Computed values

When ordered YAgSe0.5S1.5 (Cm) is calculated with DFT (r2SCAN), the stiffness matrix element C44 is 30.2 GPa, the stiffness matrix element C55 is 32.3 GPa, the stiffness matrix element C66 is 25.7 GPa, the stiffness matrix element C15 is -1.1 GPa, the stiffness matrix element C25 is -1.4 GPa and the stiffness matrix element C35 is -1.2 GPa.
When p-type transport in LaY7O12 (I212121) is calculated with HSE06 + SOC, the S at carrier concentration 1e+18 cm⁻³ and T = 300 K is 672 μV/K, the S at carrier concentration 1e+19 cm⁻³ and T = 300 K is 474 μV/K, the S at carrier concentration 1e+20 cm⁻³ and T = 300 K is 276 μV/K and the S at carrier concentration 1e+21 cm⁻³ and T = 300 K is 80 μV/K.
We ran DFT (r2SCAN) on NdEr3S6 (P21/m) and found that its highest infrared-active longitudinal optical mode frequency is 354 1/cm.
When Hf3GeO8 (I-42m) is calculated with DFT (r2SCAN) (remark: signs depend on the cell's orientation), the r41 Pockels coefficient is -1.50 pm/V and the r63 Pockels coefficient is -1.08 pm/V.